Simulation summary

Crystal & Symmetry & System & Method & Calculated E_gap [eV] \\
\hline
Ta2W2Mo & C2/m, monoclinic & - & PBEsol & 0.00 \\
Nb4InSiC2 & P-6m2, hexagonal & cell parameters taken from Nb4InGaC2 & HISS & 0.00 \\